Simulation summary

When Mn2Rh3P [P-3m1, No. 164] is calculated with PET-OMat-S (machine-learned potential), the lowest q = 0 optical phonon frequency ν_opt (minus sign if imaginary) is -62.72 cm-1.
When ZrPt5Ag2 [I4/mmm, No. 139] is calculated with SevenNet-l3i5 (machine-learned potential), the lowest q = 0 optical phonon frequency ν_opt (minus sign if imaginary) is 67.62 cm-1.
We ran MACE-MPA-0 (machine-learned potential) on TiTaO4 [Cmc21, No. 36] and found that its lowest q = 0 optical phonon frequency ν_opt (minus sign if imaginary) is 35.69 cm-1.
We ran r²SCAN+D3(BJ) on alpha-As (-1.2% biaxial strain parallel to (0001)) and found that its lowest q = 0 optical phonon frequency ν_opt (minus sign if imaginary) is 201.0 cm-1.
We ran PET-OMat-S (machine-learned potential) on YRhH6 [R-3m, No. 166] and found that its lowest q = 0 optical phonon frequency ν_opt (minus sign if imaginary) is -61.63 cm-1.
We ran SevenNet-l3i5 (machine-learned potential) on Ca4SnGeS6 [C2/m, No. 12] and found that its lowest q = 0 optical phonon frequency ν_opt (minus sign if imaginary) is -108.6 cm-1.
When Ba4CdO5 [I4/m] is calculated with DFT (PBEsol), the lowest q = 0 optical phonon frequency ν_opt (minus sign if imaginary) is -152.6 cm-1, the ⟨ε_∞⟩ is 4.723, the directionally averaged long-wavelength refractive index is 2.173 and the Δn (n_e − n_o) is -0.018.
We ran EAM (force field) on Co2PtFe8 [C2/m] and found that its lowest q = 0 optical phonon frequency ν_opt (minus sign if imaginary) is 115.0 cm-1.
When InAg2Sb [P4/mmm, No. 123] is calculated with DFT (PBEsol), the lowest q = 0 optical phonon frequency ν_opt (minus sign if imaginary) is -39.50 cm-1.
When Co2Pd2Ni3 [Cm] is calculated with EAM (force field), the lowest q = 0 optical phonon frequency ν_opt (minus sign if imaginary) is 102.1 cm-1.
We ran PET-OMat-S (machine-learned potential) on ordered InSb0.6As0.4 [C2, No. 5] and found that its lowest q = 0 optical phonon frequency ν_opt (minus sign if imaginary) is 48.20 cm-1.
We ran PET-MAD-S 1.6 (machine-learned potential) on Cu4Ag2Al9 [P-1, No. 2] and found that its lowest q = 0 optical phonon frequency ν_opt (minus sign if imaginary) is 73.41 cm-1.
When Zr4GaSi [I422] is calculated with DFT (PBEsol), the lowest q = 0 optical phonon frequency ν_opt (minus sign if imaginary) is 115.6 cm-1.
We ran HSE06 hybrid DFT on Cr6AlP [Pm-3, No. 200] and found that its lowest q = 0 optical phonon frequency ν_opt (minus sign if imaginary) is 193.2 cm-1.
We ran MACE-MPA-0 (machine-learned potential) on Cu2InGaO4 [P-6m2] and found that its lowest q = 0 optical phonon frequency ν_opt (minus sign if imaginary) is 28.98 cm-1.
We ran r²SCAN+D3(BJ) on C20H8Cl4N2 [P21/c, No. 14] (at 3 gigapascals) and found that its lowest q = 0 optical phonon frequency ν_opt (minus sign if imaginary) is 35.80 cm-1.